reaction SiN(CH3)2* → N(CH3)2* + Si* on Sc/Si-terminated ScSi(010) (axes c < a < b) by RPBE//rev-vdW-DF2 → activation barrier from the adsorbed reactant 0.22 eV
the reaction Ru(CH3)Cp(CO)2* → RuCp(CO)2* + CH3* on Ru(0001) precovered with 7.5 CO per nm², 1.59 nm² cell by rev-vdW-DF2 (remark: this method missed its lab check on clean surfaces' barriers) → activation barrier from the adsorbed reactant 0.49 eV, energy of the transition state relative to the gas-phase reactant -2.05 eV, energy of the transition state less that on the clean surface, both relative to the gas 0.34 eV
elementary step CH2CH* → CH2C* + H* on the Al/Cu-terminated θ-CuAl2(101) surface by optB88-vdW//rev-vdW-DF2 (remark: the same calculation in rev-vdW-DF2 missed its lab check; the surface itself rearranges) → activation barrier from the adsorbed reactant 1.62 eV
MoOCl3* → MoOCl2* + Cl* on Mo(110) precovered with 23.2 B/nm², in-plane cell area 1.12 nm² by optB88-vdW//rev-vdW-DF2 (remark: the same calculation in rev-vdW-DF2 missed its lab check on clean surfaces' barriers) → activation barrier from the adsorbed reactant 0.24 eV, energy of the transition state relative to the gas-phase reactant -2.95 eV, energy of the transition state less that on the clean surface, both relative to the gas 2.15 eV
surface reaction NH2(a) → NH(a) + H(a) on Rh(211) at a pre-existing NH coverage of 9.4 nm⁻², in-plane cell area 1.07 nm² by rev-vdW-DF2 (remark: this method missed its lab check on clean surfaces' barriers) → activation barrier from the adsorbed reactant 1.73 eV, reverse activation barrier from the separately adsorbed products 0.87 eV, energy of the transition state less that on the clean surface, both relative to the gas 1.34 eV
surface reaction Ir(CH2CHCH2)(CO)3_ads → Ir(CH2CHCH)(CO)3_ads + H_ads on single-crystal Ir(100) by rev-vdW-DF2 (remark: this method missed its lab check; it probably has a faster way to split) → activation barrier from the adsorbed reactant 0.50 eV, energy of the transition state relative to the gas-phase reactant -4.61 eV
reaction SiH2I2* → SiH2I* + I* on Si-terminated NbSi2(10-12) precovered with 5.2 I per nm², in-plane cell area 1.53 nm² by RPBE//rev-vdW-DF2 (remark: the surface itself rearranges; a lower path, on which other bonds change too, may exist; the reactant is unbound in this method, so this means little) → activation barrier from the adsorbed reactant 1.49 eV
cleavage of adsorbed SiHCl3 to adsorbed SiCl3 plus adsorbed H on Ru/Si-terminated CsCl-type RuSi(110) precovered to 3.1 PF3 per nm², in-plane cell area 0.97 nm² by RPBE//rev-vdW-DF2 (remark: the reactant is unbound in this method, so this means little) → activation barrier from the adsorbed reactant 1.15 eV